Crystal	Symmetry	Case	lab value	Method	Remark	Surface energy per unit area [J/m2]
GaIn2Sb3	Imm2	(100) face, slab thickness = 6.8 Å	-	AM05	doubtful: it includes the strain energy of another functional's geometry	0.45
MnP-type nickel monosilicide	-	(100) face, slab thickness = 5.1 Å	-	DFT-PBEsol	doubtful: it includes the strain energy of another functional's geometry	2.58
tetragonal tungsten silicide	I4/mmm	(110) face, slab thickness = 13.6 Å	-	DFT-PBEsol	-	2.55
rock-salt CaO	Fm-3m	(110) surface, 6.8 Å film	CaO (Fm-3m): mean surface energy 1.31 J/m² (296 K, total surface energy, heat of solution)	PBE+D3(BJ)	doubtful: it includes the strain energy of another functional's geometry	1.75
Ga2In3P3As2	R3m	(11-20) face, slab thickness = 4.1 Å	-	PET-OMat-S (machine-learned potential)	-	0.42
Ga4PAs2Sb	Cm	(010) face, slab thickness = 8.2 Å	-	PET-OMAD-S (machine-learned potential)	-	0.62
NbTaLi2O6	R-3	(11-20) face, slab thickness = 10.3 Å	-	DFT-PBEsol	-	1.11
AlIn2Cu3O6	C2/m	(010) face, slab thickness = 14.4 Å	-	DFT (LDA)	doubtful: it includes the strain energy of another functional's geometry	1.25
ZnNiLa	P-62m	(10-10) face, slab thickness = 18.9 Å	-	DFT (LDA)	doubtful: it includes the strain energy of another functional's geometry	1.40
hexagonal Na3Sb	P63/mmc	(0001) surface, 4.8 Å film	-	PBE+D3	doubtful: it includes the strain energy of another functional's geometry	0.46
ZnS (zinc monosulfide)	P42/mnm	(001) face, slab thickness = 3.8 Å	-	DFT-r2SCAN	-	0.50
CuO	P42/mmc	(101) surface, 10.3 Å film	-	SevenNet-l3i5 (machine-learned potential)	-	0.60